First-principles data

When a 2D sheet of CdMoO6Te (P-421m, no. 113) (1L) is calculated with WC, the electron affinity is 4.95 eV.

We ran LDA on FeRu (P4/mmm, no. 123) (remark: doubtful) and found that its density of states within about 0.2 eV of the Fermi level is 1.338 states/eV per atom and its mean Fermi velocity is 4.484 10⁵ m/s.

We ran PBE on a neutral scandium vacancy (site 1 of 2) in N3Sc2Y (C2/m, no. 12) (relative to the pure elements, supercell of 24 atoms) (remark: doubtful) and found that its formation energy is 9.25 eV.

When a 2D sheet of GeMgO6Si2 (R3, no. 146) (1L) is calculated with rev-vdW-DF2 (remark: doubtful), the hole mass (harmonic mean over directions) is 8.486 m_e.

We ran PET-OMat-S (machine-learned potential) on Co2FePt(010) (C2/m, no. 12) (3.9 Å thick film) and found that its surface energy is 2.22 J/m2.

When a sheet of AlVTe4 (P2/m) (1 layer) is calculated with LDA, the work function is 5.12 eV.

We ran EAM (force field) on AgMo(010) (P21/m, no. 11) (8.2 Å thick film) (remark: doubtful) and found that its surface energy is 1.54 J/m2.

We ran WC on a neutral titanium vacancy (site 1 of 2) in CaO24P6Ti4 (R-3, no. 148) (relative to the pure elements, supercell of 35 atoms) (remark: doubtful: it includes the strain energy of another functional's geometry) and found that its formation energy is 17.17 eV.

When a neutral zirconium vacancy in zirconium(IV) selenide (ZrSe2) (Pca21, no. 29) (periodic cell with 24 atoms) is calculated with PBEsol, the mean outward shift of the defect site's first shell of neighbours is 0.129 Å and the largest shift of a host atom is 0.654 Å.

We ran PBE+D3(BJ) on Ta3Br8 (P-3m1) and found that its lattice constant a is 7.035 Å, its lattice constant c is 12.98 Å, its density is 7.056 g/cm³, its mean distance to the nearest neighbour is 2.625 Å and its mean spacing of the layers is 6.491 Å.

When cotunnite-type strontium dihydride(001) (18.0 Å thick film) is calculated with PBEsol, the electron affinity is 1.36 eV.

We ran PBE+D3(BJ) on CdMgO6Zn4 (R3, no. 146) and found that its hole mass (harmonic mean over directions) is 0.493 m_e.